DFT-r2SCAN predicts that Pb6OSe5 [C2/m] has a hole conductivity effective mass (directional harmonic mean) of 0.179 mₑ.
PW91 gives the scandium indium aluminum nitride Sc2In3Al3N8 [Cmm2] a hole conductivity effective mass (directional harmonic mean) of 0.855 mₑ.
DFT-PBEsol predicts that Mg4TeSe3 [R3m] has a hole conductivity effective mass (directional harmonic mean) of 0.479 mₑ.
DFT-PBE gives Sr2ZrSi2O8 [P4bm] (remark: doubtful) a hole conductivity effective mass (directional harmonic mean) of 4.042 mₑ.